DFT results

SrPbTi2O6 in Amm2 by SevenNet-l3i5+D3(BJ) (machine-learned potential) -> G$_{H}$ 65.57 GPa, Hill-averaged Young's modulus 165.3 GPa, ν$_{VRH}$ 0.261, longitudinal sound velocity v$_{l}$ (polycrystalline) 5.568 km/s, isotropic aggregate V$_{S}$ 3.167 km/s, θ$_{D}$^el 453.4 K